Computed values

## Pb3GeTe12 in I4/mmm, No. 139
SG4 results
remark: doubtful: the cell and its end members may not have kept one structure
energy of mixing from PbTe3 and GeTe3 in the P4/mmm structure: -0.442 meV/atom